Simulation summary

the gas-phase protolysis Rh(CH2CHCH2)3 + H2O2 → Rh(CH2CHCH2)2(OOH) + CH3CHCH2 by r2SCAN-D4//ωB97X-D3(BJ) (remark: the same calculation in ωB97M-V missed its lab check on transition metals' reaction enthalpies) → H(products) − H(reactants) at 298 K 16.1 kJ mol⁻¹
gas-phase abstraction Rh(cod)Cp + CH3 → Rh(cyclo[CH2CH2CHCHCH2CHCHCH])Cp + CH4, cod: 1,5-cyclooctadiene by PW6B95-D3(BJ)//ωB97X-D3(BJ) (remark: the same calculation in ωB97M-V missed its lab check on transition metals' reaction enthalpies) → H(products) − H(reactants) at 298 K -79.3 kJ mol⁻¹
oxidative addition RhCl(CO)$_{2}$(g) + CH$_{3}$OH(g) → RhH(CH$_{3}$O)Cl(CO)$_{2}$(g) by r2SCAN-D4//ωB97X-D3(BJ) (remark: the same calculation in ωB97M-V missed its lab check on transition metals' reaction enthalpies) → H(products) − H(reactants) at 298 K 6.5 kJ mol⁻¹
gas-phase reaction Al(acac)I2 → Al(CH3C(O)CHC(CH2)O)I + HI, acac: acetylacetonate by ωB97M(2)//PBE0-D3(BJ) (remark: not checked against measurements) → 298 K enthalpy of reaction 277.3 kJ mol⁻¹
the gas-phase reaction WO2HBr → WO2 + HBr by ωB97M-V//PBE0-D3(BJ) (remark: not checked against measurements; spin-contaminated) → molar enthalpy of reaction, Δ_rH_m, at 298 K 369.4 kJ mol⁻¹, Δ$_{r}$G (298 K, 1 bar) 328 kJ mol⁻¹, Δ$_{r}$G (500 K, 1 bar) 300 kJ mol⁻¹, Δ$_{r}$G (700 K, 1 bar) 272 kJ mol⁻¹
the gas-phase insertion PtCl2(CO)2 + SiH2 → Pt(SiH2Cl)Cl(CO)2 by PBE0-D3(BJ)//ωB97X-D3(BJ) (remark: the same calculation in ωB97M-V missed its lab check on transition metals' reaction enthalpies) → H(products) − H(reactants) at 298 K -358.0 kJ mol⁻¹
gas-phase silylation Ru(dmpd)2 + SiH4 → Ru(SiH3)(dmpd) + Hdmpd, Hdmpd: 2,4-dimethyl-1,3-pentadiene, dmpd: 2,4-dimethylpentadienyl by ωB97M-V//ωB97X-D3(BJ) (remark: not checked against measurements) → H(products) − H(reactants) at 298 K 193.0 kJ mol⁻¹, Gibbs free energy of reaction at 100 °C and 1 bar 154.0 kJ mol⁻¹, Gibbs free energy of reaction at 200 °C and 1 bar 144.2 kJ mol⁻¹, Gibbs free energy of reaction at 300 °C and 1 bar 134.6 kJ mol⁻¹, Gibbs free energy of reaction at 400 °C and 1 bar 125.1 kJ mol⁻¹
the gas-phase reaction GeMe3(OEt) → GeMe3(OH) + C2H4 by CCSD(T)//PBE0-D3(BJ) (remark: not checked against measurements) → molar enthalpy of reaction, Δ_rH_m, at 298 K 53.4 kJ mol⁻¹
gas-phase protolysis Mo(CH2CHCH2)Cp(CO)2 + HCl → MoCpCl(CO)2 + CH3CHCH2 by r2SCAN-D4//ωB97X-D3(BJ) (remark: the same calculation in ωB97M-V missed its lab check on transition metals' reaction enthalpies) → H(products) − H(reactants) at 298 K 18.1 kJ mol⁻¹
gas-phase reaction Hf(N(CH3)2)3Cp → Hf(CH3NCH2)(N(CH3)2)Cp + HN(CH3)2 by PBE0-D3(BJ) (remark: not checked against measurements) → 298 K enthalpy of reaction 215.0 kJ mol⁻¹, reaction entropy at 298 K and 1 bar 170 J/(mol K)
the gas-phase reaction CH2CCHC(CH2)OH → CH2CCHC(CH2)O + H by PBE0-D3(BJ) (remark: not checked against measurements) → 298 K enthalpy of reaction 339.9 kJ mol⁻¹, reaction entropy at 298 K and 1 bar 121 J/(mol K)
gas-phase reaction Al(CH3)2F → Al(CH2)F + CH4 by r2SCAN-D4//PBE0-D3(BJ) (remark: not checked against measurements; the program warned about an electronic state) → 298 K enthalpy of reaction 296.3 kJ mol⁻¹
the gas-phase reaction Al(NEt2)3 + HF → AlF(NEt2)2 + HNEt2 by r2SCAN-D4//PBE0-D3(BJ) (remark: not checked against measurements) → molar enthalpy of reaction, Δ_rH_m, at 298 K -111.1 kJ mol⁻¹
gas-phase reaction Li(dmap) + H2O → Li(OH) + Hdmap, dmap: 1-dimethylamino-2-propoxo by r2SCAN-D4//PBE0-D3(BJ) (remark: not checked against measurements) → molar enthalpy of reaction, Δ_rH_m, at 298 K 45.3 kJ mol⁻¹
the gas-phase reaction TiCl3(NEtMe) → TiHCl3 + MeN=CHMe by CCSD(T)//PBE0-D3(BJ) (remark: not checked against measurements) → molar enthalpy of reaction, Δ_rH_m, at 298 K 226.8 kJ mol⁻¹
gas-phase reaction AlH(CH3)Cl → AlHCl + CH3 by optB88-vdW//PBE0-D3(BJ) (remark: not checked against measurements) → 298 K enthalpy of reaction 325.3 kJ mol⁻¹